Computed values

With r²SCAN+rVV10 on rev-vdW-DF2 geometries, we obtain for an ordered monolayer of the carboxylic acid C7H6O2 (R-COOH → RCOO* + H*, R = phenyl, H* on a surface anion) on clean rutile GeO2(110) (packing density 2.8 molecules/nm², 1 per supercell) (remark: this kind of calculation missed its lab check; sensitive to the slab's thickness; such changes were mostly too negative) a change in work function on coating (the step in the vacuum level, with no band bending) of -3.14 eV.

Calculations on a vacant oxygen site near the boundary between the HfO2 overlayer and indium-terminated InP(001) (3.3 Å into the amorphous HfO2 from interface 1, the upper cation-terminated (001) face of InP against HfO2, at a site bonded to 4 Hf) with DFT-r2SCAN (remark: one site in one model; one charge is only metastable; not converged with the cell's size; a lower structure may be missing; the same calculation in HSE06 missed its lab check) yield a transition level above valence band of InP (+2/+1) of 4.30 eV and a transition level above valence band of InP (+2/0) of 3.01 eV.

With r²SCAN ΔSCF on r²SCAN+rVV10 geometries, we obtain for an N atom (in C4H12NSi; bonded to 2 C and Si, and to Si of the surface) of reacted SiH2(NEt2)2 (split into C4H12NSi (on Si) and C4H10N (on Si)) on clean Si(100)-p(2×2) with buckled dimers (coverage = 0.42/nm2) (remark: not checked against measurements; other products may be lower) a core-level N 1s binding-energy shift (relative to N bonded to 2 C and Si in gaseous SiH2(NEt2)2) of 1.58 eV, an initial-state part of the N 1s shift (relative to N bonded to 2 C and Si in gaseous SiH2(NEt2)2) of 3.67 eV and a final-state (screening) part of the N 1s shift (relative to N bonded to 2 C and Si in gaseous SiH2(NEt2)2) of -2.09 eV.

With harmonic transition-state theory on RPBE//rev-vdW-DF2, we obtain for the reaction O3* → O2* + O* on Ru(10-15) precovered with 2.2 tmm per nm² (1.35 nm² cell, tmm: trimethylenemethane) (remark: the layer rearranges into a lower form than its reference; an adsorbed state may be short-lived; it may split as it lands; the layer has a lower arrangement that the search missed; the layer rearranges into a higher form than its reference, and a lower one may exist; the search may have missed a lower arrangement of the layer; the barrier may be far too high, as the top wasn't joined to the reactant; no saddle, as the path falls straight to the products; further bonds break past the saddle) a log10 of the backward rate constant in s⁻¹ (300 °C, per site at unit coverages) of -22.9.

Calculations on a C atom (bonded to H and 2 C, and to Mo of the surface; C-C 1.48 to 1.50 Å, C-surface Mo 2.15 Å) of intact adsorbed Mo(C6H6)2 on clean Mo(110) (coverage = 0.89/nm2) with r²SCAN on r²SCAN+rVV10 geometries (remark: partly dissociated, with a bond stretched by over 18%) yield a Bader charge of C (ground state) of -0.20 e, a Bader charge of C (with the core hole, counting its charge) of -1.16 e and an adsorbate's gain of Bader electrons with the core hole (which overstates the charge transfer) of 0.89.

With RPBE//rev-vdW-DF2, we obtain for the reaction Ir(hfac)(CO)2* → Ir(CF3C(O)CC(CF3)O)(CO)2* + H* on Ir(100) (hfac: hexafluoroacetylacetonate) (remark: it probably has a faster way to split) an activation barrier from the adsorbed reactant of 0.83 eV and an energy of the transition state relative to the gas-phase reactant of -0.13 eV.

With HISS, we obtain for Zr on Ga's site next to a vacancy of Ga in beta-Ga2O3 [C2/m] (on the Ga site with 4 O neighbours at a mean 1.84 Å and the Ga site with 4 O neighbours at a mean 1.84 Å, net spin 1 μB at charge +1 and 2 μB at charge 0, in a metastable form at charge +1) (remark: it has rearranged away from the named sites; one charge is never the lowest (negative U); may be a broken-symmetry spin state; the host also self-traps holes; its two charges lie on unlike sites; such values missed their lab check) a vertical photoionization energy (hole release from charge +1) of 2.46 eV.

Calculations on O at the coincidence interface of Al(111) with Ti-terminated TiN(111) (most stable interstitial site, one solute atom per 0.90 nm², matched at 13:12 surface cells, rotated by 16.1°, TiN strained by -1.7% and -1.7%) with DFT-r2SCAN (remark: not checked against measurements; an idealized interface, with no sites tried inside the TiN) yield a segregation energy from an interstitial site in bulk Al (negative if bound) of -0.44 eV.